Simulation summary

- HfCl2IBr (Pc): HSE06+D3 highest Γ-point phonon frequency of the simulation cell 296.8 1/cm, mixing enthalpy with respect to P2/c HfCl$_2$Br$_2$ and P2/c HfCl$_2$I$_2$ 2.118 meV/atom
- Sr4CaCdO6 (C2/m): HSE06 highest Γ-point phonon frequency of the simulation cell 470.0 1/cm, mixing enthalpy with respect to P$\bar{3}$m1 Sr$_2$CdO$_3$ and P$\bar{3}$m1 Sr$_2$CaO$_3$ 0.193 meV/atom
- CaZrGe$_2$O$_7$ (C2): r²SCAN highest Γ-point phonon frequency of the simulation cell 896.7 1/cm
- LaTaO4 (I41/amd): PBEsol highest Γ-point phonon frequency of the simulation cell 891.2 1/cm
- VRuPtAu (Pmmm): SevenNet-l3i5 (machine-learned potential) highest Γ-point phonon frequency of the simulation cell 221.6 1/cm
- Sc3AlN4 (Amm2): PBEsol highest Γ-point phonon frequency of the simulation cell 710.4 1/cm
- RbAsH (P$\bar{1}$): PBEsol (remark: doubtful: it relaxed to a cell whose proportions differ from the given one's by over 8%) highest Γ-point phonon frequency of the simulation cell 1933 1/cm
- VNi$_5$ (Cmmm): PET-OMat-S (machine-learned potential) highest Γ-point phonon frequency of the simulation cell 292.9 1/cm
- Na$_2$HOCl (P2$_1$/m): PBEsol highest Γ-point phonon frequency of the simulation cell 3625 1/cm
- Sn$_6$Se$_2$TeS$_3$ (C2): r²SCAN (remark: doubtful: the cells may differ in a second way, such as a distortion that only some of them made, so their differences needn't come from the stated change) highest Γ-point phonon frequency of the simulation cell 210.6 1/cm
- Li$_3$As (Fm$\bar{3}$m): PBEsol highest Γ-point phonon frequency of the simulation cell 383.8 1/cm
- AgAlSeS (I2$_1$2$_1$2$_1$): PBEsol highest Γ-point phonon frequency of the simulation cell 420.4 1/cm, mixing enthalpy with respect to I$\bar{4}$2d AgAlSe$_2$ and I$\bar{4}$2d AgAlS$_2$ 5.188 meV/atom
- Sr$_2$Ti$_2$SnO$_8$ (C2/m): rigid-ion Morse (force field) highest Γ-point phonon frequency of the simulation cell 773.4 1/cm
- RbGaBrCl2 (P1): r²SCAN highest Γ-point phonon frequency of the simulation cell 359.9 1/cm, mixing enthalpy with respect to C2/m RbGaCl$_3$ and C2/m RbGaBr$_3$ 0.875 meV/atom
- rock-salt MgSe (Fm$\bar{3}$m): HSE06+D3 highest Γ-point phonon frequency of the simulation cell 335.9 1/cm
- Ga$_5$Al$_3$Sb$_4$As$_4$ (Amm2): PBEsol highest Γ-point phonon frequency of the simulation cell 341.1 1/cm, mixing enthalpy with respect to Amm2 Ga$_5$Al$_3$Sb$_8$ and Amm2 Ga$_5$Al$_3$As$_8$ 31.93 meV/atom
- RbIO$_3$ (R3c): PBEsol (remark: doubtful: it relaxed to a cell whose proportions differ from the given one's by over 8%) highest Γ-point phonon frequency of the simulation cell 759.4 1/cm
- SnSiO$_4$ (P6$_3$): MACE-MPA-0+D3(BJ) (machine-learned potential) highest Γ-point phonon frequency of the simulation cell 1080 1/cm
- In$_2$Sb$_2$TeS$_3$Se$_2$ (Pm): rVV10 highest Γ-point phonon frequency of the simulation cell 308.3 1/cm
- MgSnPbAs$_2$ (Cm): MACE-MPA-0 (machine-learned potential) highest Γ-point phonon frequency of the simulation cell 176.9 1/cm, mixing enthalpy with respect to R$\bar{3}$m MgSn$_2$As$_2$ and R$\bar{3}$m MgPb$_2$As$_2$ 2.277 meV/atom
- Cu2HgSnSe2STe (Cm): HSE06 highest Γ-point phonon frequency of the simulation cell 320.4 1/cm, mixing enthalpy with respect to Cm Cu$_2$HgSnSe$_3$Te and Cm Cu$_2$HgSnS$_3$Te -3.226 meV/atom
- SrSbH (P2$_1$/m): PBEsol highest Γ-point phonon frequency of the simulation cell 1569 1/cm
- RbInBr$_3$ (Imm2): r²SCAN highest Γ-point phonon frequency of the simulation cell 230.5 1/cm
- KMgAs (P4/nmm): PBEsol highest Γ-point phonon frequency of the simulation cell 295.6 1/cm